We ran HSE06 on an O vacancy with added N near the interface of amorphous Al2O3 on amorphous InGa3Zn2O8 (1.2 Å into the amorphous Al2O3 from interface 1) (remark: one site in one model; the passivant doesn't stay bonded at the defect; includes a wider rearrangement of the stack; an unsure charge correction; this method missed its lab check) and found that its E_t − E_v (+5/+4), a-InGa3Zn2O8 is 1.15 eV and its E_t − E_v (+4/+1), a-InGa3Zn2O8 is 1.50 eV.

We ran HSE06 on C on O's site near the interface of amorphous HfO2 on amorphous InGa3Zn2O8 (0.1 Å into the amorphous HfO2 from interface 1) (remark: one site in one model; a metastable level; includes a wider rearrangement of the stack; its depth differs with its charge; this method missed its lab check) and found that its E_t − E_v (+3/+2), a-InGa3Zn2O8 is 2.49 eV.